Calculations on hexagonal SrNiO3 with r2SCAN+rVV10 yield a hole eff. mass (directional harmonic avg.) of 3.579 m_0.
With DFT (r2SCAN), we obtain for the rubidium cobalt nickel sulfide Rb2Co2NiS4 (Fmmm) (remark: doubtful) a hole eff. mass (directional harmonic avg.) of 3.131 m_0.
With DFT (PBEsol), we obtain for YNiF5 (C2/c) (remark: not the ground state; doubtful) a hole eff. mass (directional harmonic avg.) of 7.526 m_0.
With MGGAC, we obtain for Be2SeTe (I-42d) a hole eff. mass (directional harmonic avg.) of 0.477 m_0.
With DFT (r2SCAN), we obtain for the potassium aluminum sulfide KAlS2 (C2/c) a hole eff. mass (directional harmonic avg.) of 2.366 m_0.
With DFT (PBEsol), we obtain for Ga4BNP4 (Cm) a hole eff. mass (directional harmonic avg.) of 0.236 m_0.
Calculations on K2Pd3Te4 (Fmmm) with mTASK yield a hole eff. mass (directional harmonic avg.) of 0.707 m_0.
With hybrid DFT (HSE06), we obtain for the magnesium cadmium mercury selenide Mg2CdHgSe4 (Cm) a hole eff. mass (directional harmonic avg.) of 0.404 m_0 and an excess enthalpy over a mechanical mixture of Cm MgCdSe2 and Cm MgHgSe2 of 0.402 meV per atom.
With DFT (PBEsol), we obtain for MgTl2SiTeSe3 (Cm) a hole eff. mass (directional harmonic avg.) of 0.417 m_0, a G_H of 13.23 GPa, a Young's modulus (Voigt–Reuss–Hill average) of 34.13 GPa, a frequency of the highest optical mode at Γ in the computed cell of 395.4 cm⁻¹, an excess enthalpy over a mechanical mixture of I-42m MgTl2SiTe4 and I-42m MgTl2SiSe4 of 5.551 meV per atom and a ν_H of 0.290.
With DFT (LDA), we obtain for a sheet of Sc2S3 (P-3m1) (2 layers) a hole eff. mass (directional harmonic avg.) of 0.998 m_0.
With r2SCAN+D3(BJ), we obtain for a sheet of SbSeCl (R-3m) (2 layers) a hole eff. mass (directional harmonic avg.) of 1.021 m_0.
Calculations on Cs3Ag2Cl3Br2 (I4/mmm) with DFT (PBEsol) yield a hole eff. mass (directional harmonic avg.) of 0.895 m_0.
With DFT (PBEsol), we obtain for Ag4C4N4TeS3 (Pm) a hole eff. mass (directional harmonic avg.) of 0.579 m_0 and an excess enthalpy over a mechanical mixture of Pnnm AgCNS and Pnnm AgCNTe of 10.04 meV per atom.
With TASK, we obtain for SbPS4 (C222_1) a hole eff. mass (directional harmonic avg.) of 0.953 m_0.
With r2SCAN+D3(BJ), we obtain for GaAlSeS (P3m1) a hole eff. mass (directional harmonic avg.) of 0.511 m_0.
With HLE16, we obtain for a sheet of Ge4SSe3 (Cmc21) (2 layers) a hole eff. mass (directional harmonic avg.) of 0.404 m_0.
Calculations on the zirconium molybdenum tungsten oxide ZrMoWO8 (Cc) with DFT (PBEsol) yield a hole eff. mass (directional harmonic avg.) of 2.622 m_0, a median optical excitation energy of 6.439 eV and an excess enthalpy over a mechanical mixture of C2/c ZrMo2O8 and C2/c ZrW2O8 of 4.011 meV per atom.
Calculations on a sheet of In4Se3S (P2/m) (1-layer) with vdW-DF2 yield a hole eff. mass (directional harmonic avg.) of 3.147 m_0.
With rVV10, we obtain for a sheet of CdHgTe2 (P21/c) (1 layer) a hole eff. mass (directional harmonic avg.) of 0.606 m_0.
With DFT (PBEsol), we obtain for Al5P3Sb2 (Imm2) a hole eff. mass (directional harmonic avg.) of 0.324 m_0, a G_H of 37.71 GPa, a Young's modulus (Voigt–Reuss–Hill average) of 96.08 GPa, a ν_H of 0.274 and an empirically estimated Vickers hardness of 5.694 GPa.
With GAM, we obtain for InGaAlP3 (Cmc21) a hole eff. mass (directional harmonic avg.) of 0.374 m_0.
With DFT (LDA), we obtain for Ba3Si2GeO9 (R-3m) a hole eff. mass (directional harmonic avg.) of 1.447 m_0.
Calculations on Cs2KMoBr4Cl2 (I4/mmm) with optPBE-vdW (remark: doubtful) yield a hole eff. mass (directional harmonic avg.) of 2.926 m_0.
Calculations on a sheet of tin platinum selenide Sn2PtSe6 (R-3) (1-layer) with r2SCAN+rVV10 (remark: doubtful: two programs disagree under rev-vdW-DF2) yield a hole eff. mass (directional harmonic avg.) of 0.791 m_0.
Calculations on Sc8Se6Te3S3 (P2/m) with rev-vdW-DF2 yield a hole eff. mass (directional harmonic avg.) of 0.302 m_0 and an excess enthalpy over a mechanical mixture of R-3m Sc4Se3Te3 and R-3m Sc4Se3S3 of 21.07 meV per atom.
With DFT (r2SCAN), we obtain for Ba4N2HBr (R-3m) a hole eff. mass (directional harmonic avg.) of 1.467 m_0.
With DFT (r2SCAN), we obtain for the magnesium cadmium zinc selenide MgCdZn2Se4 (Cm) a hole eff. mass (directional harmonic avg.) of 0.351 m_0.
With DFT (PBEsol), we obtain for the tantalum vanadium nitride Ta5VN10 (Amm2) (remark: doubtful: the gap is so narrow that the bands may be inverted) a hole eff. mass (directional harmonic avg.) of 0.493 m_0.
Calculations on PdP2S6 (C2) with v2-sregTM (remark: doubtful) yield a hole eff. mass (directional harmonic avg.) of 0.959 m_0.
Calculations on a sheet of Mo3S2Se4 (Cm) (1-layer) with r2SCAN+D3(BJ) yield a hole eff. mass (directional harmonic avg.) of 0.604 m_0.
Calculations on Ag2AlBO4 (I-4) with DFT (PBEsol) (remark: doubtful) yield a hole eff. mass (directional harmonic avg.) of 3.615 m_0.
With vdW-DF-C09, we obtain for In2GaP2Sb (Imm2) a hole eff. mass (directional harmonic avg.) of 0.062 m_0.